Simulation summary

gaseous AlHMeCl, name: chlorohydrido(methyl)aluminium; binary-encounter-Bethe (BEB) theory on Hartree-Fock orbitals with an ωB97M-V threshold (remark: this method missed its lab check); peak total electron-impact ionization cross section: 9.44 Å²
gaseous BClI2, name: chlorodiiodoborane; binary-encounter-Bethe (BEB) theory on G0W0 levels//ωB97X-D3(BJ) (remark: this method missed its lab check); peak total electron-impact ionization cross section: 15.9 Å²